Computed values

Mg2Zn3S2O3 (P1) by HSE06 -> cell volume per atom 14.9 A^3/atom
Ba4S3O (P-43m, #215) by PBEsol -> cell volume per atom 36.9 A^3/atom
LaCsSeTe (R3m, #160) by PET-OMAD-S (machine-learned potential) -> cell volume per atom 38.1 A^3/atom
Ca2ZnO3 (Cmc21) by r2SCAN -> cell volume per atom 14.7 A^3/atom
Hf2TiRu4Al (Pmmm) by LDA -> cell volume per atom 14.8 A^3/atom
ordered Hf0.5Zr0.5TiGe (Fmm2, #42) by PBEsol -> cell volume per atom 17.4 A^3/atom
Zr2Pt2S6TeSe (Cm) by rev-vdW-DF2 (remark: doubtful: it relaxed to a cell whose proportions differ from the given one's by over 8%) -> cell volume per atom 22.0 A^3/atom
CaLa2YIn8 (R3m, #160) by PBEsol -> cell volume per atom 25.8 A^3/atom
HgIn2PbI3Cl (Cm, #8) by PBEsol -> cell volume per atom 33.3 A^3/atom
Ag2In4BiSbTe4 (C222) by r2SCAN+SOC -> cell volume per atom 35.1 A^3/atom
ZrTi2V6Mn3 (Immm, #71) by MACE-MPA-0 (machine-learned potential) -> cell volume per atom 13.8 A^3/atom
In2GaScO6 (P1, #1) by r2SCAN -> cell volume per atom 12.9 A^3/atom
Y2SiS (I41/amd, #141) by PBEsol -> cell volume per atom 22.2 A^3/atom
NiPdSn8 (C222, #21) by BEEF-vdW -> cell volume per atom 24.9 A^3/atom
SrNiGe3 (I4mm) by PET-OMat-S (machine-learned potential) -> cell volume per atom 19.5 A^3/atom
TaW2B4 (Immm, #71) by r2SCAN -> cell volume per atom 9.8 A^3/atom